First-principles data

Calculations on a (10-17) slab of Y5N3S2 (R-3m) with r²SCAN yield a WF of 2.35 eV.
With HSE06 with spin-orbit coupling where it matters, at 300 K, we obtain for MoSiP4 (R3m) a valence-band DOS effective mass m_d* from HSE06 of 1.97 m_0.
Calculations on InSiPS (Cmc21) with r2SCAN+rVV10 yield a theoretical band-gap energy of 0.29 eV.
With PBEsol, we obtain for LuCo2Si2 (I4/mmm) a phonon-limited resistivity along the most conductive direction at 300 K of 9.55 μΩ·cm, a resistivity anisotropy ρ_max/ρ_min of 1.81, an electron-phonon resistivity at 77 K in the Ziman approximation of 1.67 μΩ·cm, a phonon-limited TCR at 300 K of 0.394 % per K, a Drude relaxation time at 300 K of 21.9 fs and a ħω_p (PBEsol) of 4.06 eV.
With r²SCAN, we obtain for Sc3TcC4 (Immm) an atomic volume of 11.6 Å3/atom.
Calculations on CoO(OH) (Pnma) with r2SCAN+U yield a ρ of 5.40 g/cm³ and an energy relative to the most stable decomposition products of 22 meV atom⁻¹. Experimentally, CoO(OH) (heterogenite, R-3m) has a density of 4.931 g/cm³ (calculated from X-ray cell).
Calculations on NiSeS (F-43m) with r2SCAN+rVV10, Reuss's bound at 300 K yield a Reuss bulk modulus K_R at 300 K (r2SCAN) of 56.4 GPa.
Calculations on triclinic IrTe2 (P-1) with r2SCAN+rVV10 yield a plasma energy along the a direction of 4.42 eV, a b-axis plasma energy ħω_p of 3.19 eV, a plasma frequency for light polarized along c of 1.98 eV and an ω_p (maximum over directions) of 4.42 eV.
With r²SCAN, we obtain for NaCoGe2O6 (P-31m) a net magnetic moment μ of 0.00 μB per atom.
Calculations on BiCuSn3Se5 (P3m1) with r²SCAN yield an atomic volume of 26.2 Å3/atom.
Calculations on Mg4NiO5 (R-3m) with r2SCAN+U (remark: the magnetic order is undecided) yield a net magnetic moment μ of 0.20 μB per atom.
Calculations on Ag2Mg2CdSe4 (R-3m) with r2SCAN+rVV10 yield a rigidity modulus of 31 GPa and a Young's modulus of elasticity of 82 GPa.